| formula | space group | case | theory | remark | substitutional energy [eV] |
|---|---|---|---|---|---|
| monoclinic Pb2ZrTiO6 | Pm | P at the O position (P_{O}) (next to 1 Zr), 1 out of 18 | SevenNet-l3i5 (machine-learned potential) | - | 3.86 |
| trigonal WSSe | P-3m1 | I at the Se position (I_{Se}), 1 out of 8 | PBE+D3(BJ) | - | 1.85 |
| TiSSe | - | As at the S position (As_{S}) in a sheet, 1 out of 12 | PET-OMat-S (machine-learned potential) | - | 1.89 |
| tetragonal WGe2 | I4/mmm | Al at the Ge position (Al_{Ge}), 1 out of 18 | PET-OMAD-S (machine-learned potential) | - | -0.39 |
| rhombohedral Sc2O3 | R-3c | As at the O position (As_{O}), 1 out of 24 | SevenNet-0 (machine-learned potential) | - | 8.21 |
| Ti3Ta3Al2C4 | P-3m1 | Zr substituting for Ta (6-fold site), 1 in 12 | DFT-r2SCAN | - | 0.03 |
| B2 RuAl | - | vanadium at the Al position, 1 out of 16 | DFT-r2SCAN | - | -0.15 |
| trigonal Mo2SSe2Te | P3m1 | Sb at the Se position (Sb_{Se}) (site 1 of 2), 1 out of 8 | r²SCAN+D3(BJ) | - | 2.03 |
| tetragonal LaIrSi3 | I4mm | Sr at the La position (Sr_{La}), 1 out of 5 | MACE-MPA-0 (machine-learned potential) | - | 1.22 |
| trigonal Zn6S2Se3Te | P3m1 | As at the Se position (As_{Se}) (site 1 of 3), 1 out of 9 | DFT (LDA) | doubtful: it includes the strain energy of another functional's geometry | 1.79 |
| InSc3N4 | Pmm2 | mercury substituting for scandium (site 3 of 3), (001) biaxial strain ε = +2% (a {10-10} plane of the underlying hexagonal structure), substituted fraction 1/12 | DFT-r2SCAN | - | 7.49 |
| tetragonal Co2HfSi2 | I4/mmm | Ru at the Co position (Ru_{Co}), 1 out of 10 | DFT (LDA) | doubtful: it includes the strain energy of another functional's geometry | 0.50 |
| Ni4GeSi3 | R3 | As substituting for Ge, 1 in 4 | DFT-PBEsol | - | 0.60 |
| Ti3SnS8 | - | Bi substituting for Ti in a sheet, 1 in 9 | PET-OMat-S (machine-learned potential) | - | 3.70 |
| monoclinic ScInSi2O7 | C2 | Pb at the In position (Pb_{In}), 1 out of 4 | PET-OMat-S+D3(BJ) (machine-learned potential) | - | 1.99 |
| rhombohedral MgCdSn2O6 | R3 | vanadium at the Sn position (site 1 of 2), 1 out of 8 | vdW-DF-cx | doubtful: it includes the strain energy of another functional's geometry | -2.13 |
| KCo2In9 | P6/mmm | Fe substituting for Co, 1 in 4 | PET-OMat-S (machine-learned potential) | - | 0.45 |
| rhombohedral Ga2CO | R3m | F at the O position (F_{O}), 1 out of 7 | r²SCAN+rVV10 | - | 0.93 |
| T2-MgAl2C2 | - | Sn at the Al position (Sn_{Al}), 1 out of 12 | DFT-PBE | doubtful: it includes the strain energy of another functional's geometry | 4.09 |
| delafossite CuInO2 | R-3m | Ge at the In position (Ge_{In}), 1 out of 7 | MS2 | doubtful: it includes the strain energy of another functional's geometry | 0.87 |
| rhombohedral CsCdF3 | R-3m | Sr at the Cs position (Sr_{Cs}), biaxially strained by +3% in the ordered crystal's own (111) plane, 1 out of 8 | PET-OMat-S (machine-learned potential) | - | -1.79 |
| hexagonal close-packed Zn | - | Cd on a lattice site (Cd_{Zn}), 1 out of 36 | MACE-MPA-0 (machine-learned potential) | doubtful: it relaxed to a cell whose proportions differ from the given one's by over 8% | 0.30 |
| cubic Laves phase ScNi2 | - | Cu at the Ni position (Cu_{Ni}), 1 out of 16 | DFT (LDA) | doubtful: it includes the strain energy of another functional's geometry | 0.48 |
| β-Sb2Te3 | C2/m | Cd substituting for Sb (site 2 of 2), 1 in 12 | DFT-PBEsol | - | -0.42 |